DFT results

According to DFT (r2SCAN), the (010) orthorhombic calcium orthostannate surface in Pbam, no. 55 has an E_surf of 1.44 J/m2.